Computed values

HSE predicts that interstitial Ni in alpha-Al2O3 (R-3c) (charge -1, spin 1/2, about C1 symmetry, nucleus: O with 3 Al at 1.82 to 1.90 Å and 1 Ni at 1.97 Å, 1.97 Å from the atom with the most spin) (remark: this charge is never the stable one) has a p-orbital spin population in the atom's PAW sphere of 0.096 electrons. HSE gives Co replacing Hf (Co$_{\mathrm{Hf}}$) in HfZrO$_{4}$ (Pc, no. 7) (polar orthorhombic phase, Hf and Zr in alternate (001) planes, charge -3, spin 1, about C1 symmetry, nucleus: O with 1 Hf at 1.98 Å, 1 Zr at 2.04 Å and 1 Co at 2.09 Å, 2.09 Å from the atom with the most spin) a p-orbital spin population in the atom's PAW sphere of 0.009 electrons. HSE gives an Y–F defect pair (Y$_{\mathrm{Hf}}$–F$_{\mathrm{O}}$) in HfSiO$_{4}$ (I4$_{1}$/amd, no. 141) (charge +1, spin 1/2, about Cs symmetry, nucleus: O with 1 Si at 1.63 Å and 2 Hf at 2.13 to 2.25 Å, 2.72 Å from the atom with the most spin, mean of 2 alike) a p-orbital spin population in the atom's PAW sphere of 0.034 electrons. HSE predicts that a Si–F defect pair (Si$_{\mathrm{Zr}}$–F$_{\mathrm{O}}$) in m-ZrO$_{2}$ (charge 0, spin 1/2, on the O site with 4 Zr at a mean 2.21 Å, about C1 symmetry, nucleus: O with 3 Zr at 2.07 to 2.15 Å, 2.85 Å from the atom with the most spin) (remark: this charge is never the stable one) has a p-orbital spin population in the atom's PAW sphere of 0.011 electrons. HSE gives a Ti–Si defect pair (Ti$_{\mathrm{Hf}}$–Si$_{\mathrm{Hf}}$) in monoclinic HfO$_{2}$ (P2$_{1}$/c, no. 14) (charge +1, spin 1/2, about C1 symmetry, nucleus: O with 3 Hf at 2.07 to 2.18 Å and 1 O at 2.16 Å, 2.16 Å from the atom with the most spin) (remark: a lower, rearranged state exists) a p-orbital spin population in the atom's PAW sphere of 0.406 electrons. HSE predicts that a Li–Ca defect pair (Li$_{\mathrm{Ga}}$–Ca$_{\mathrm{Ga}}$) in GaN (charge -2, spin 1/2, about Cs symmetry, nucleus: N with 3 Ga at 1.88 to 1.89 Å and 1 Li at 2.00 Å, 3.11 Å from the atom with the most spin, mean of 2 alike) has a p-orbital spin population in the atom's PAW sphere of 0.015 electrons.